DFT results

In3PAs2 (space group Imm2)
functional: DFT (PBEsol)
lowest optical phonon at the zone centre (negative if imaginary): 48.55 cm⁻¹

CuAuLi<sub>4</sub>Sb<sub>2</sub> (space group R3m), +2% biaxial strain parallel to (0001)
functional: DFT (PBEsol)
lowest optical phonon at the zone centre (negative if imaginary): 37.16 cm⁻¹

MoRe<sub>2</sub>O<sub>9</sub> (space group Cmmm)
functional: PW91
lowest optical phonon at the zone centre (negative if imaginary): 21.39 cm⁻¹

Ga<sub>5</sub>AlAs<sub>5</sub>Bi (space group P3m1)
functional: DFT (PBEsol)
lowest optical phonon at the zone centre (negative if imaginary): 25.32 cm⁻¹

ordered YSc<sub>0.5</sub>In<sub>0.5</sub>N<sub>2</sub> (space group Cm), +2% equibiaxial strain in (001), other strain components zero
functional: DFT (PBEsol)
lowest optical phonon at the zone centre (negative if imaginary): 90.31 cm⁻¹

Al<sub>5</sub>GaN<sub>6</sub> (space group R3)
functional: DFT (PBEsol)
lowest optical phonon at the zone centre (negative if imaginary): 198.6 cm⁻¹
mean electronic relative permittivity: 4.744
long-wavelength refractive index (mean over directions): 2.178
birefringence (extraordinary less ordinary index): 0.049

TaAsO (space group C2/m)
functional: SevenNet-l3i5 (machine-learned potential)
lowest optical phonon at the zone centre (negative if imaginary): 40.34 cm⁻¹

ordered GaTe<sub>0.5</sub>Se<sub>0.5</sub> (space group R3m), -2.4% biaxial strain parallel to (0001)
functional: DFT-LDA
lowest optical phonon at the zone centre (negative if imaginary): 52.03 cm⁻¹

Ga<sub>2</sub>SiO<sub>5</sub> (space group Pnma)
functional: SevenNet-0 (machine-learned potential)
lowest optical phonon at the zone centre (negative if imaginary): 80.69 cm⁻¹

ordered Ge<sub>0.375</sub>Si<sub>0.625</sub> (space group Amm2), uniaxial ε_[010] = -2.4%, ε<sub>⊥</sub> = 0
functional: SevenNet-l3i5 (machine-learned potential)
lowest optical phonon at the zone centre (negative if imaginary): 89.16 cm⁻¹

K3In3Bi2 (space group P-6m2)
functional: PET-OMat-S (machine-learned potential)
lowest optical phonon at the zone centre (negative if imaginary): -34.59 cm⁻¹

zinc(II) oxide, +0.8% strain applied along the [1-100] axis
functional: DFT (PBE)
lowest optical phonon at the zone centre (negative if imaginary): 90.65 cm⁻¹